First-principles data

Task: estimate the PBE result for Ge2PbSi in #160 (+1.6% [0001] uniaxial strain).
Answer: DOS near E_F (about ±0.2 eV) 0.163 states/eV per atom, avg. Fermi velocity v_F 6.364 10⁵ m/s, ΔE vs. the undeformed cell 1.857 meV per atom and applied uniaxial stress (σ > 0 for tension) 1.322 GPa

Q: What does AM05 give for AlBaGaH2O3 in #190?
A: The harmonic mean of the directional hole effective masses is 1.141 mₑ.

Q: What does r²SCAN give for a sheet of In5GaSe6 (-1.5% biaxial strain in its plane)?
A: The ΔE vs. the undeformed cell is 4.019 meV per atom and the average in-plane stress σ_2D (+ tensile, − compressive) is -1.250 N/m.

Task: estimate the revPBE+D3(BJ) result for CaNa5P3Sr in #119.
Answer: average electron effective mass 0.17 mₑ

Task: estimate the PBEsol result for smithsonite (CO3Zn) ((0001) biaxial strain, ε = +1.5%) (remark: doubtful).
Answer: strain along the (0001) plane normal -1.520 %

Q: What does rev-vdW-DF2 give for SSe3W2 in #12 ([010], [100] shear strain component = +3%) (remark: doubtful)?
A: The average electron effective mass is 0.50 mₑ.

Task: estimate the PET-MAD-S 1.6 (machine-learned potential) result for BrCsI2Sn perovskite in #123 (remark: without LO-TO splitting).
Answer: maximum zone-center phonon frequency (no LO-TO splitting) 56 1/cm

Q: What does PBEsol give for Pb2HfTiO6 in R3m (+1.5% biaxial strain in the (11-20) plane, other dimensions held)?
A: The harmonic mean of the directional hole effective masses is 0.655 mₑ, the ΔE vs. the undeformed cell is 4.974 meV per atom and the mean in-plane stress σ_∥ (positive = tensile) is 4.265 GPa.